With DFT-r2SCAN, we obtain for ordered K0.25Na0.75InO2 [R-3m, no. 166] a formation enthalpy of -1.82 eV/atom.

With DFT-r2SCAN, we obtain for OsSiTe [Pmn21, no. 31] a formation enthalpy of -0.08 eV/atom.

Calculations on NaPb2SbS4 [Cm, no. 8] with DFT-r2SCAN yield a formation enthalpy of -0.69 eV/atom.

With r²SCAN+rVV10, we obtain for titanium monohydride (TiH) [Fm-3m, no. 225] a formation enthalpy of -0.39 eV/atom.

With DFT-r2SCAN, we obtain for Rb2Au2Cd [P4/mbm, no. 127] a formation enthalpy of -0.21 eV/atom.

Calculations on Nb4CoSi [P4/mcc] with DFT-r2SCAN yield a formation enthalpy of -0.35 eV/atom.

With DFT-PBEsol, we obtain for Zr3N2 [Immm, no. 71] a formation enthalpy of -1.61 eV/atom.

Calculations on RhPt2Bi3 [P3m1, no. 156] (spin-restricted) with r²SCAN+D4 yield a formation enthalpy of -0.11 eV/atom.

With r²SCAN+rVV10, we obtain for CaCd2Ge2 [I4/mmm, no. 139] a formation enthalpy of -0.29 eV/atom.

With DFT-r2SCAN, we obtain for layered perovskite K2SrTa2O7 a formation enthalpy of -3.01 eV/atom.

With optB86b-vdW, we obtain for BiTi2NCl2 [P2/m, no. 10] a formation enthalpy of -1.50 eV/atom.

With DFT-r2SCAN, we obtain for ScNb2B2 [P4/mbm, no. 127] a formation enthalpy of -0.48 eV/atom.

With DFT-r2SCAN, we obtain for caesium platinide (Cs2Pt) [P-3m1, no. 164] a formation enthalpy of -0.01 eV/atom.

With DFT-r2SCAN, we obtain for ZnBe(CN2)2 [Cm, no. 8] a formation enthalpy of -0.32 eV/atom.

With r²SCAN+rVV10, we obtain for Cs2Pb2Sn2O7 [P-3m1, no. 164] a formation enthalpy of -1.61 eV/atom.

Calculations on LaAlN2 [I-42d] with DFT-r2SCAN yield a formation enthalpy of -1.43 eV/atom.